DFT results

We ran r²SCAN on ScMnNi4 (F-43m) and found that its maximum atomic magnetic moment μ_max is 4.04 μB, its magnetization is 0.86 T, its absolute value of the spin polarization at EF is 71 % and its energy gain of the FM state over the most stable alternative spin configuration is 31 meV per magnetic atom.